Simulation summary

the aqueous equilibrium [FeCl3(H2O)3] + Cl⁻ ⇌ [FeCl4]⁻ + 3 H2O; PBE0-D3(BJ)/SMD//B3LYP-D4 with no outer waters (remark: the same calculation in ωB97M-V/SMD missed its lab check; the method's mean absolute error on like measurements is 8.8 log units); decadic logarithm of the complexation constant at 25 °C 13.8
amorphous InGaZnO₄ quenched at 270 K/ps, O atom (bonded to 2 Ga and 2 Zn; 3.54 Å from the defect) at an O vacancy holding one H (charge -1; as H on metal; the missing O was bonded to 1 In, 1 Ga and 1 Zn; nearest metals Zn at 1.6 Å, In at 2.0 Å, Ga at 2.5 Å, Zn at 3.1 Å and Zn at 3.5 Å); HSE06 on r2SCAN geometries (remark: such values missed their lab check; a learned potential made the glass; it may ionize in a larger cell; metals trap two of the electrons, and in HSE06 such forms are almost never as stable as charge +1; includes a lasting rearrangement of the glass); ¹⁷O C_Q -2.54 MHz
surface reaction CH₃CH(CH₂)NCHCNC(CH₂)CH₂(ads) + O(ads) → CH₃CH(CH)NCHCNC(CH₂)CH₂(ads) + OH(ads) on Ni(111); rev-vdW-DF2 (remark: this method missed its lab check); ΔE‡ from the separately adsorbed reactants 1.11 eV
amorphous In-Zn oxide (In:Zn = 1:3), Zn atom (bonded to 3 O; to 4 O without the defect; 2.29 Å from the defect) at an O vacancy (charge 0; the missing O was bonded to 4 Zn; nearest metals Zn at 1.5 Å, Zn at 1.9 Å, Zn at 2.2 Å, Zn at 2.3 Å and Zn at 3.3 Å); HSE06 on r2SCAN geometries (remark: such values missed their lab check; a learned potential made the glass; includes a lasting rearrangement of the glass); ⁶⁷Zn NQCC (C_Q) 46.2 MHz
amorphous indium gallium zinc oxide with an atomic ratio of In:Ga:Zn = 10:1:1, O atom (bonded to 3 In; 3.03 Å from the defect) at an O vacancy holding one H (charge -1; as H on metal; the missing O was bonded to 3 In and 1 Zn; nearest metals In at 1.7 Å, In at 2.0 Å, In at 2.3 Å, In at 3.5 Å and In at 3.9 Å); LAK on r2SCAN geometries (remark: such values missed their lab check; a learned potential made the glass; it may ionize in a larger cell; metals trap two of the electrons, and in HSE06 such forms are almost never as stable as charge +1); ¹⁷O C_Q 2.59 MHz
polar orthorhombic (Pca21) HfO2 with Fe on 18.8% of the cation sites and compensating vacancies on 4.69% of the O sites, stress-free, one quasi-random Hf26Fe6O61 cell, uniform polarization reversal through the tetragonal structure; HSE06 on r2SCAN+rVV10 geometries (remark: not checked against measurements; the tetragonal structure is distorted; the reversed state isn't stable); barrier to reach the tetragonal phase 26.0 meV per formula unit
reaction Pd(CO)(g) → Pd(g) + CO(g); r2SCAN-D4//ωB97X-D3(BJ) (remark: not checked against measurements); bond dissociation energy at 0 K 2.42 eV
reaction MoHCp2* → MoH(Cp)* + (Cp)* on Si-terminated tetragonal MoSi2(112); harmonic transition-state theory on r2SCAN+rVV10//rev-vdW-DF2 (remark: the same calculation in rev-vdW-DF2 missed its lab check on barriers); log10 of the rate constant of the forward reaction in s⁻¹ at 200 °C 2.1; log10 of the rate constant of the forward reaction in s⁻¹ at 300 °C 4.0; log10 of the rate constant of the forward reaction in s⁻¹ at 400 °C 5.4